Calculated properties

crystal & space group & method & remark & mixing enthalpy with respect to Pmn21 WMoTe$_{4}$ and Pmn21 WZrTe$_{4}$ [meV per atom] \\
\hline
monoclinic MoZrW$_{2}$Te$_{8}$ & Pm & optB88-vdW & doubtful: it includes the strain energy of another functional's geometry & 13.39 \\